Compound; Symmetry; System; Functional; Result; experiment
MgRu; Pm-3m; -; r2SCAN; "saturation magnetisation μ_0M_s 0.42 T; absolute DOS spin polarization at E_F 70 %; energetic preference for ferromagnetism over the lowest-lying alternative ordering 0.3 meV per magnetic atom"; -
praseodymium oxyselenide; P-3m1; -; PBE; ΔH_f -2.94 eV atom⁻¹; -
radium fluoride; P4/nmm; -; r2SCAN; ΔH_f -4.03 eV atom⁻¹; -
CsPb2F5 (cesium lead fluoride); I4/mcm; -; PBE; ΔH_f -2.41 eV atom⁻¹; -
VCl2F2; P2/c; -; r²SCAN+rVV10; calculated E_gap 0.33 eV; -
Rb3CrI5Cl; Amm2; -; r²SCAN+rVV10; "largest local moment 2.90 μB; saturation magnetisation μ_0M_s 0.00 T; energetic preference for ferromagnetism over the lowest-lying alternative ordering -9 meV per magnetic atom"; -
Rb2AgAs (rubidium silver arsenide); Cmcm; -; r²SCAN+rVV10; total magnetic moment per atom 0.00 μB/atom; -
NaWO3 (sodium tungsten oxide); Im-3; -; r2SCAN; total magnetic moment per atom 0.00 μB/atom; -
Co2VO4; I41/amd; -; r²SCAN+U+rVV10; calculated minimum direct energy gap 0.80 eV; -
Mn2Ni4AlGe (manganese nickel aluminum germanide); P4/mmm; -; r2SCAN; "ρ_calc 7.70 g/cm3; energy relative to competing phases 11 meV/atom; energy of cohesion 4.46 eV atom⁻¹; density of states at the Fermi level 0.60 per eV per atom"; -
SrAcTi2O6 (strontium actinium titanium oxide); Fm-3m; -; r²SCAN+U; "ρ_calc 6.77 g/cm3; energy relative to competing phases -1 meV/atom; density of states at the Fermi level 0.17 per eV per atom"; -
silver hexathiohypodiphosphate; P-1; start: r²SCAN; GW (G0W0@r²SCAN); calculated E_gap 2.98 eV; -
SeO2; Ama2; -; r²SCAN+rVV10; total magnetic moment per atom 0.00 μB/atom; -
calcite-type aluminum orthoborate; -; -; r²SCAN+D4; "ρ_calc 3.63 g/cm3; energy relative to competing phases -15 meV/atom"; -
LiAlP2S6; P312; -; r²SCAN+rVV10; "ρ_calc 2.45 g/cm3; energy of cohesion 3.84 eV atom⁻¹"; -
FrIF; I4/mmm; -; r2SCAN; total magnetic moment per atom 0.00 μB/atom; -
TmPtBi; F-43m; -; r2SCAN; ΔH_f -1.17 eV atom⁻¹; -
titanium diphosphide; Pnma; -; r²SCAN, from the elastic constants; "longitudinal elastic wave velocity of the polycrystalline aggregate 7.86 km/s; v_t (polycrystal) 4.73 km/s; Debye characteristic temperature from elastic data 641 K"; -
intermetallic Na2PbSn; Fm-3m; -; r2SCAN; "ρ_calc 5.83 g/cm3; energy of cohesion 2.23 eV atom⁻¹"; -
Lu3H3Te2Se; P3m1; -; HSE06; calculated E_gap 2.38 eV; -
TcMnB; P6222; -; r2SCAN; ΔH_f -0.36 eV atom⁻¹; -
Pt2SnSi2 (platinum tin silicide); P6_3/mmc; -; r2SCAN; calculated E_gap 0.00 eV; -
intermetallic Cs3Bi7; R3; -; PBE; calculated E_gap 0.23 eV; -
calcium chloride; Pnma; -; PBE; ΔH_f -2.44 eV atom⁻¹; CaCl2 (hydrophilite, Pnnm): formation enthalpy = -795.8 kJ/mol (298.15 K)